LDA predicts that Pb2Si3C3Sn2 (space group R3m) has a volume of 18 Å³ per atom.
HSE06@PBE predicts that kieserite-type MgH₂SeO₅ has a calculated band gap of 5.4 eV.